Within r2SCAN+U, MgCoMnF6 (Cmmm, #65) is found to have an energy of formation of -3.05 eV/atom.

Within DFT (r2SCAN), AuGa2 (Fm-3m, #225) is found to have an energy of formation of -0.23 eV/atom.

MnU2N2 (I4/mmm) was studied in DFT (r2SCAN), where its energy of formation equals -1.17 eV/atom.

When NaCd2 (γ) is measured, the formation enthalpy is -35 kJ/mol. Within DFT-LDA, NaCd2 (Fd-3m, #227) is found to have an energy of formation of -0.11 eV/atom.

AlCrO3 (R-3, #148) was studied in DFT (r2SCAN), where its energy of formation equals -2.85 eV/atom.

Within r2SCAN+U, Rb2CrCl5 (P4/mmm) is found to have an energy of formation of -1.85 eV/atom.

Within r2SCAN+U+rVV10, Mn3W2Br12 (P3) is found to have an energy of formation of -0.91 eV/atom.

Within DFT (r2SCAN), K2BaO2 (I-42d, #122) is found to have an energy of formation of -1.73 eV/atom.

LiMn5Ge2 (I-42d, #122) was studied in DFT (PBE), where its energy of formation equals -0.07 eV/atom.

V3SiO6 (P-1, #2) was studied in r2SCAN+U, where its energy of formation equals -2.56 eV/atom.

Within DFT (r2SCAN), MgCd(N3)4 (I-4, #82) is found to have an energy of formation of 0.32 eV/atom.

Within PBE+U, Mg5Mn2O8 (Immm, #71) is found to have an energy of formation of -2.60 eV/atom.

Within DFT (PBE), Ta4BTe (Cmcm, #63) is found to have an energy of formation of -0.35 eV/atom.

CuZn2GaSe4 (I-4, #82) was studied in DFT (r2SCAN), where its energy of formation equals -0.71 eV/atom.

NbFeH3 (Cmcm, #63) was studied in DFT (r2SCAN), where its energy of formation equals -0.09 eV/atom.

FeBr2·2H2O (C2/m) was studied in r2SCAN+U+rVV10, where its energy of formation equals -1.03 eV/atom.